Calculated properties

According to PET-OMat-S (machine-learned potential), a neutral vacancy on the Cd sublattice in spinel CdGa2O4 (28-atom supercell, referenced to the pure elements) has a formation energy E_f of 5.1 eV.
According to r2SCAN meta-GGA, a neutral vacancy on the Ca sublattice in infinite-layer CaCuO2 (32-atom supercell, referenced to the pure elements) has a formation energy E_f of 7.4 eV.
According to PET-OMAD-S (machine-learned potential), neutral antisite N on the C sublattice in TiHfCN (R-3m) (32-atom supercell, referenced to the pure elements) has a formation energy E_f of -2.1 eV.
According to PET-OMAD-S (machine-learned potential), neutral interstitial B in B1 ZrN (N-rich limit, 32-atom supercell) has a formation energy E_f of 4.1 eV.
At the r2SCAN+rVV10 level, neutral interstitial O in Hf5ZrN6 (P2/m) (24-atom supercell, referenced to the pure elements) (remark: doubtful: it includes the strain energy of another functional's geometry) shows a formation energy E_f of -0.4 eV.
According to GGA-PBEsol, a neutral Te vacancy (site 6 of 6) in CdHgTe2 (Cm) (36-atom cell, from the pure elements) has a formation energy E_f of 1.7 eV.
At the PET-MAD-S 1.6 (machine-learned potential) level, a neutral vacancy on the Ge sublattice (next to 1 Ge and 3 Sn) in SnGe2 (P3m1) (Ge-rich limit, 24-atom supercell) shows a formation energy E_f of 1.8 eV.
At the MACE-MPA-0 (machine-learned potential) level, a neutral vacancy on the Au sublattice in AuBeSb (Cmc2_1) (24-atom supercell, referenced to the pure elements) shows a formation energy E_f of 0.4 eV.
At the GGA-PBEsol level, a neutral C interstitial in TiNiAl4 (Amm2) (36-atom cell, from the pure elements) shows a formation energy E_f of 0.5 eV.
At the GGA-PBE level, neutral interstitial H in SnS2 (I-42d) (Sn-rich limit, 30-atom supercell) shows a formation energy E_f of 0.9 eV.
According to GGA-PBE, neutral antisite Mo on the Se sublattice (next to 3 Mo) in WMoS2Se2 (P3m1) (biaxially strained by -1.5% in the (0001) plane, supercell of 24 atoms, pure-element chemical potentials) (remark: doubtful: it includes the strain energy of another functional's geometry) has a formation energy E_f of 4.3 eV.
According to SevenNet-l3i5 (machine-learned potential), a neutral Ti interstitial in Ba2TiPbO6 (P4mm) (30-atom supercell, referenced to the pure elements) has a formation energy E_f of -2.4 eV.
At the GGA-PBE level, neutral antisite Sn on the Si sublattice (next to 1 Ge and 3 Si) in ordered Sn0.125Ge0.4375Si0.4375 (C2) (32-atom supercell, referenced to the pure elements) (remark: doubtful: it includes the strain energy of another functional's geometry) shows a formation energy E_f of 0.5 eV.
According to GGA-PBEsol, neutral interstitial O in Hf2GeSiTe2 (P-4m2) (24-atom supercell, referenced to the pure elements) has a formation energy E_f of -2.3 eV.
According to WC, a neutral Zn-on-Mg antisite (site 2 of 3) in Mg3CdZn2O6 (P3m1) (36-atom cell, from the pure elements) (remark: doubtful: it includes the strain energy of another functional's geometry) has a formation energy E_f of 2.4 eV.
At the PET-OMat-S (machine-learned potential) level, a neutral vacancy on the Be sublattice in BeHgZn2Te4 (Pm) (32-atom supercell, referenced to the pure elements) shows a formation energy E_f of 1.3 eV.
According to r2SCAN meta-GGA, neutral interstitial Cu in ordered Hf0.5Zr0.5O2 (P-4m2) (24-atom supercell, referenced to the pure elements) (remark: doubtful: it includes the strain energy of another functional's geometry) has a formation energy E_f of 6.4 eV.
According to LAK, neutral antisite Sc on the Al sublattice (site 1 of 2) in ordered Sc0.625Al0.375N (Cmm2) (32-atom supercell, referenced to the pure elements) (remark: doubtful: it includes the strain energy of another functional's geometry) has a formation energy E_f of -1.2 eV.
At the GGA-PBEsol level, a neutral vacancy on the Ag sublattice (site 3 of 6) in Ag10SbPS8 (Cm) (40-atom supercell, referenced to the pure elements) shows a formation energy E_f of 0.2 eV.
According to r2SCAN meta-GGA, a neutral Cu vacancy in CuFeMn2O6 (R3) (40-atom cell, from the pure elements) (remark: doubtful: it includes the strain energy of another functional's geometry) has a formation energy E_f of 0.6 eV.
At the rev-vdW-DF2 level, neutral interstitial N in 2H-NbS2 (P6_3/mmc) (Nb-rich limit, 24-atom supercell) shows a formation energy E_f of 1.1 eV.
According to MACE-MPA-0 (machine-learned potential), neutral antisite Ni on the Co sublattice in HfCoNiSi2 (I-4m2) (25-atom supercell, referenced to the pure elements) has a formation energy E_f of -0.1 eV.
At the PBE+D3(BJ) level, a neutral vacancy on the O sublattice (next to 3 Al) in In2GaAlO6 (P-6m2) (30-atom supercell, referenced to the pure elements) (remark: doubtful: it includes the strain energy of another functional's geometry) shows a formation energy E_f of 6.3 eV.
At the optB88-vdW level, neutral antisite Ge on the Sb sublattice (site 1 of 2) in hexagonal GeSb4Te7 (36-atom supercell, referenced to the pure elements) (remark: doubtful: it includes the strain energy of another functional's geometry) shows a formation energy E_f of 0.1 eV.